Computed values

TiS (space group P-6m2) (at 16 GPa) was studied in DFT (LDA), where its density of electronic states g(E) within roughly 0.2 eV on either side of the Fermi level equals 0.157 states/eV per atom and its avg. Fermi velocity v$_{F}$ equals 2.398 10⁵ m/s.